Calculated properties

Within DD-PBE0 on r2SCAN geometries, one excess Mo atom in amorphous Si-rich silicon nitride (SiN) hydrogenated to 13 at.% H (charge state +3, E_F at midgap, averaged over the lowest-energy site of each cell) (remark: not checked against measurements; the glass is a bond-switching model; charge or spin leaves the guest in some cells) is found to have a solution energy relative to a free Mo atom of 0.01 eV.